Simulation summary

According to r2SCAN, the neutral Ag(P) defect (site 1 of 3) in Sr₂AgCu₃P₄ in P4̄m2 (periodic cell with 30 atoms) has a mean density of states in a window of roughly ±0.4 eV centred on EF of 0.303 states/eV per atom.